{"compound": "near-interface V_O, monoclinic HfO2(001) on amorphous SiO2", "system": "2.6 Å into monoclinic HfO2 from interface 2, site bonded to 4 Hf", "method": "HISS", "remark": "one site in one model; shallow levels aren't counted", "preferred charge state with E_F at the top of the valence band of monoclinic HfO2 [e]": 2, "stable charge state at E_F = E_CBM of monoclinic HfO2 [e]": 0.00}